Calculated properties

When the band of the antisymmetric deformation of CH3 bonded to N (12 modes per cell) at the reacting site before the step O-Mo(NMe2)3* → O-MoH(NMe2)2* + MeN=CH2 (earlier: Mo(NMe2)4 binds at O-H and loses NMe2 as HNMe2) on hydroxylated α-cristobalite SiO2(101) (single silanols, 4.9 OH/nm²) (1.6 nm² per periodic cell) is calculated with PBEsol (remark: such values missed their lab check in r2SCAN+rVV10), the harmonic band position averaged over modes with intensities as weights is 1409 cm-1.